Crystal	System	Theory	Mean electron effective mass [m_e]
BiGeSbTe4	sheet, in-plane strain: +1%, biaxial	WC	0.09